second transition state in the aqueous cleavage of the Ge-Ge bond of Ge(GeH$_{3}$)(OH)$_{2}$-GeH$_{3}$ (a cluster model of germanium) by HF$_{2}$⁻, 1 further explicit water, etchant at 1 mol/L, associative path; at this point: Ge-Ge breaks / B3LYP-D4/C-PCM / d(Ge–Ge) for the bond to the leaving group: 3.649 Å / magnitude of the imaginary wavenumber: 34 1/cm
cubic diamond (carbon), Zr on a lattice site ($\mathrm{Zr_{C}}$), lowest-energy configuration for each charge state / HSE06 / Fermi level above E$_{V}$ at which the stable charge state changes between +1 and 0, for a hydrostatic volume change of -1.5%: 0.475 eV / Fermi level above E$_{V}$ at which the stable charge state changes between +1 and 0, for a hydrostatic volume change of +1.5%: 0.461 eV / (+1/0) transition level above the valence band maximum under -2% biaxial (001) in-plane strain, for the lowest-energy orientation: 0.414 eV / (+1/0) transition level above the valence band maximum under +2% biaxial (001) in-plane strain, for the lowest-energy orientation: 0.249 eV / CTL (+1/0) from the valence band edge at -1% strain, [110] uniaxial loading, most favourable orientation: 0.456 eV / CTL (+1/0) from the valence band edge at +1% strain, [110] uniaxial loading, most favourable orientation: 0.455 eV
gas-phase conversion of NiCl$_{2}$ to Ni(SiCl$_{3}$)Cl via silylation by Si$_{2}$Cl$_{6}$ with release of SiCl$_{4}$ / ωB97M-V//ωB97X-D3(BJ) (remark: not checked against measurements; an atom bridges the metal and another atom in the product) / heat of reaction ΔH at 298 K: 4.6 kJ mol⁻¹ / Gibbs free energy of the products relative to the reactants at 100 °C and 1 bar: 3.0 kJ mol⁻¹ / Gibbs free energy of the products relative to the reactants at 200 °C and 1 bar: 1.6 kJ mol⁻¹ / Gibbs free energy of the products relative to the reactants at 300 °C and 1 bar: 0.0 kJ mol⁻¹ / Gibbs free energy of the products relative to the reactants at 400 °C and 1 bar: -1.7 kJ mol⁻¹
rutile germanium dioxide (space group #136), vanadium replacing Ge, charge 0, spin 1/2, about D2h symmetry, nucleus: Ge with 6 O at 1.88 to 1.91 Å, 3.43 Å from the atom with the most spin, mean of 4 alike / r²SCAN on HSE06 geometries (remark: the isotropic part lacks core polarization) / isotropic component of the germanium-73 hyperfine tensor: -7.70 MHz / ⁷³Ge axial hyperfine parameter b (defined by A∥ = a + 2b): -0.27 MHz
amorphous oxide of In and Zn in the atomic ratio 1:2, In atom (bonded to 6 O; 3.26 Å from the defect) at interstitial H (charge -1; as H on metal; nearest metals Zn at 1.6 Å, In at 1.8 Å, Zn at 2.4 Å, Zn at 2.9 Å and Zn at 3.1 Å) / r2SCAN (remark: such values missed their lab check, which had only other elements; a learned potential made the glass; usually not the lowest form at this charge; the sign means little, as η is near 1) / ¹¹⁵In C_Q: 161 MHz / η$_{Q}$: 0.97
gallium nitride, Al–F defect pair ($\mathrm{Al_{Ga}}$–$\mathrm{F_{N}}$), charge +1, spin 1/2, about Cs symmetry, nucleus: Ga with 3 N at 1.94 Å, with the most spin / r²SCAN on HSE06 geometries (remark: this charge is never the stable one; the isotropic part lacks core polarization; in a test radical the isotropic part was over 25% off the all-electron value) / isotropic hyperfine parameter a(⁶⁹Ga): 1580 MHz / Ga-69 dipolar hyperfine constant A$_{dip}$ (A∥ = A$_{iso}$ + 2A_dip): 80.0 MHz
TiN(111) with a full monolayer of NH in the next-layer N positions, reaction N-H* + ZrCl4 → N-ZrCl3* + HCl (first ligand exchange), 0.93 nm² supercell / transition-state theory on rev-vdW-DF2//r²SCAN+rVV10 (remark: r2SCAN+rVV10 missed its lab check on barriers) / log10[k(100 °C)/s⁻¹], starting from the adsorbed state: 8.4 / log10[k(200 °C)/s⁻¹], starting from the adsorbed state: 9.3 / log10[k(300 °C)/s⁻¹], starting from the adsorbed state: 10.0 / log10[k(400 °C)/s⁻¹], starting from the adsorbed state: 10.5
an O vacancy holding one H in amorphous In-Sn-Zn oxide (In:Sn:Zn = 4:1:1), mean over sites / HSE06 (relaxed in HSE06) + transition-state theory with r²SCAN prefactors (remark: a learned potential made the glass; not checked against measurements; in r2SCAN it would probably ionise first at some sites) / log10(rate/s⁻¹) at T = 100 °C, hydroxyl formation from H bound to metal, lowest-barrier hop, defect charge +1: 1.3 / log10(rate/s⁻¹) at T = 250 °C, hydroxyl formation from H bound to metal, lowest-barrier hop, defect charge +1: 4.7 / log10(rate/s⁻¹) at T = 400 °C, hydroxyl formation from H bound to metal, lowest-barrier hop, defect charge +1: 6.7